DFT results

Within PBEsol, orthorhombic MnFeNi2 (Pmmm, no. 47) (+2.4% (001) biaxial strain) (remark: not the ground state) is found to have a calculated band gap of 0.00 eV. CsRb3H2Br2 (I4/mmm) was studied in HSE06@PBE, where its calculated band gap equals 3.68 eV. beta-tellurium trioxide was studied in r²SCAN (remark: without LO-TO splitting), where its highest zone-center phonon frequency equals 847 cm-1. Within PBE+D3(BJ), c-boron arsenide (under 3 GPa) is found to have a hole mass (harmonic mean over directions) of 0.236 m_e.